MACE-MPA-0 (machine-learned potential) gives a neutral vacant Ru site (next to 3 Al, 3 Ni, 3 Ru and 5 Ti) in Ti2Ru2NiAl (P3m1) (36-atom cell, μi = μi(pure element)) a defect formation enthalpy ΔHf of 1.75 eV.
DFT-HSE06 gives Ag2GeSSe2 (Cmc21) a lattice parameter a of 12.46 Å, a b-axis length of 7.251 Å, a c of 6.581 Å, a ρ of 5.345 g/cm^3, a mean nearest-neighbour (NN) spacing of 2.400 Å and a smallest interatomic separation of 2.296 Å.
HISS gives neutral antisite Ta on the Ru sublattice (site 2 of 3) in Ti2Ta2Ru3Cu (R3m) (32-atom simulation cell) a density of states within about 0.4 eV of the Fermi energy of 0.260 states/eV per atom.
DFT-HSE06 predicts that the (100) surface of Pb4SnSe2Te3 (I4mm) (8.9 Å film) has a mean nearest-neighbour (NN) spacing of 2.931 Å, a film thickness t from the outermost nuclear positions of 8.179 Å and a smallest interatomic separation of 2.739 Å.
DFT-r2SCAN gives a Ta dopant on a Ti site in pseudobrookite magnesium dititanate (sublattice concentration 1/12) a substitution energy E_sub of 1.10 eV.
PBEsol+DMFT gives neutral antisite Nb on the Pt sublattice in NbCo2Pt (P4/mmm) (32-atom simulation cell) a largest long-lived d-shell local moment in the paramagnetic state of 0.276 μB and a largest equal-time local magnetic moment of any d shell of 1.726 μB.
DFT (LDA) predicts that a neutral Au vacancy (site 4 of 5) in Au14AgAl (P4/mmm) (32-atom cell, from the pure elements) (remark: doubtful: it includes the strain energy of another functional's geometry) has a defect formation enthalpy ΔHf of 0.96 eV.
MACE-MPA-0 (machine-learned potential) predicts that AlGaP2Te4Se4 (P1) has a shear sound speed (polycrystalline) of 1.454 km s⁻¹ and a Debye temperature from elastic constants of 152.9 K.
GFN1-xTB (tight binding) gives neutral antisite C on the Ge sublattice (site 2 of 3) in Ge3Si6C (Imm2) (50-atom simulation cell) a density of states within about 0.4 eV of the Fermi energy of 0.095 states/eV per atom.
revM11 gives a Sn dopant on a Cr site in potassium chromite (C2/m) (sublattice concentration 1/8) (remark: doubtful) a computed width of the largest electronic gap close to EF of 6.020 eV.
HSEsol gives a (110)-oriented Ir2CoZn surface (P4mm) (slab thickness = 3.8 Å) (remark: doubtful) a WF of 4.82 eV.
PBEsol+DMFT gives Ca2MnBiO6 (C2/m) (remark: not the ground state) a largest long-lived d-shell local moment in the paramagnetic state of 3.145 μB and a largest equal-time local magnetic moment of any d shell of 3.344 μB.
PET-OMat-S (machine-learned potential) predicts that the neutral H interstitial in GdCu2O4 (I41/a) (28-atom cell, μi = μi(pure element)) has a defect formation enthalpy ΔHf of -0.04 eV.
WC predicts that a (110)-oriented SnPtGe surface (F-43m) (slab thickness = 11.0 Å) (remark: doubtful: it includes the strain energy of another functional's geometry) has a surface energy of 0.79 J/m².
DFT-PBEsol predicts that Fe2Co3Ge (P-3m1) has a formation enthalpy of -0.13 eV/atom.
DFT-HSE06 predicts that RbGdO2 (R-3m) has a maximum site-projected spin moment of 6.939 μB.
BEEF-vdW predicts that Au3Ge2 (P-1) has a computed band gap of 0.00 eV.
DFT (LDA) predicts that V substituting for Ti in Ag2CuTiS4 (I-42m) (1 in 4) (remark: doubtful: it includes the strain energy of another functional's geometry) has a substitution energy E_sub of 0.82 eV.
HSE06+D3(BJ) gives a Li dopant on a Ta site (site 1 of 2) in 4Hb-tantalum(IV) selenide (sublattice concentration 1/12) a density of states within about 0.4 eV of the Fermi energy of 0.440 states/eV per atom.
DFT-PBEsol predicts that a neutral N vacancy in La2MnZnN (P4/mmm) (30-atom cell, from the pure elements) has a defect formation enthalpy ΔHf of 4.04 eV.
r2SCAN+SOC gives Pd3Ge (Pnma) (remark: doubtful: it includes the strain energy of another functional's geometry) a formation enthalpy of -0.44 eV/atom.
DFT-PBEsol gives a neutral vacant Pt site in Ir3Pt (P4/mmm) (48-atom simulation cell) a density of states within about 0.4 eV of the Fermi energy of 1.047 states/eV per atom.
HSE12 gives CaRu6P4 (P-6m2) a density of states within about 0.4 eV of the Fermi energy of 0.305 states/eV per atom.
DFT-PBEsol gives TaNb6Co6 (R-3m) a lowest ω_opt(Γ) (< 0 if imaginary) of 84.40 cm⁻¹.
r2SCAN+SOC gives a neutral vacant Sc site in YScPd2 (Fm-3m) (32-atom simulation cell) a density of states within about 0.4 eV of the Fermi energy of 0.586 states/eV per atom.
mBEEF predicts that the (10-11) surface of La2PtAl6Si4 (R-3m) (7.2 Å film) (remark: doubtful: it includes the strain energy of another functional's geometry) has a surface energy of 1.15 J/m².
r2SCAN+rVV10 gives a (11-20)-oriented Be6NiZn surface (R-3m) (slab thickness = 5.5 Å) a density of states within about 0.2 eV of the Fermi energy of 0.351 states/eV per atom.
DFT-PBEsol predicts that BaSeAs2O8 (C2/m) has a formation enthalpy of -1.39 eV/atom.
BEEF-vdW gives an I dopant on a Te site (site 2 of 3) in Hg3Zn2Te5 (F222) (sublattice concentration 1/15) a computed electronic gap between occupied and empty levels of 0.000 eV.
DFT-HSE06 gives the (110) surface of Mg2Sc3Ni2 (Cmmm) (10.8 Å film) a computed band gap of 0.00 eV.
PET-OMat-S (machine-learned potential) gives a neutral Si vacancy (next to 8 Nb and 2 Si) in Nb6Si5 (C2/c) (44-atom cell, Si-rich) a defect formation enthalpy ΔHf of 2.52 eV.
DFT-HSE06 gives a neutral Co-on-Ni antisite in LaCoNi (P-6m2) (24-atom cell) a density of states within about 0.4 eV of the Fermi energy of 0.450 states/eV per atom, a spin polarisation in the vicinity of the Fermi level of -19.45 %, a total magnetization of the cell of 14.89 μB and a maximum site-projected spin moment of 1.936 μB.